compound & symmetry & theory & result \\
\hline
C6H14N2O9 & C2/c & r2SCAN+rVV10 & principal component of the electric field gradient at the nitrogen site 2.78 ×10²¹ V/m²; EFG asymmetry (N) 0.36; modulus of the nitrogen nuclear quadrupole coupling e²Qq/h 1.38 MHz; highest N NQR frequency 1.16 MHz \\
CaNp(PO₄)₂ & C2, No. 5 & r2SCAN+U & principal component of the electric field gradient at the calcium site -3.67 ×10²¹ V/m²; EFG asymmetry (Ca) 0.29; modulus of the calcium nuclear quadrupole coupling e²Qq/h 3.62 MHz; highest Ca NQR frequency 0.770 MHz; principal component of the electric field gradient at the phosphorus site -3.01 ×10²¹ V/m²; EFG asymmetry (P) 0.69 \\
NbRu4Sn3 & I4/mmm & r²SCAN & principal component of the electric field gradient at the niobium site 0.65 ×10²¹ V/m²; EFG asymmetry (Nb) 0.25; modulus of the niobium nuclear quadrupole coupling e²Qq/h 5.04 MHz; highest Nb NQR frequency 0.835 MHz; principal component of the electric field gradient at the ruthenium site 1.66 ×10²¹ V/m²; EFG asymmetry (Ru) 0.14 \\
C₁₆H₁₆O₁₄U & P1̄, No. 2 & r2SCAN+rVV10 & principal component of the electric field gradient at the uranium site 98.4 ×10²¹ V/m²; EFG asymmetry (U) 0.18 \\